Computed values

An O atom (bonded to 1 In, 1 Ga and 1 Zn; 2.53 Å from the defect) at interstitial H (charge -1; as a hydroxyl; nearest metals Ga at 2.4 Å, Ga at 2.4 Å, Zn at 2.6 Å, Zn at 3.1 Å and Zn at 3.1 Å) in amorphous InGaZnO4 was studied in HSE06 on r2SCAN geometries (remark: such values missed their lab check; a learned potential made the glass; metals trap two of the electrons, and in HSE06 such forms are almost never as stable as charge +1; includes a lasting rearrangement of the glass), where its ¹⁷O C_Q equals 5.29 MHz.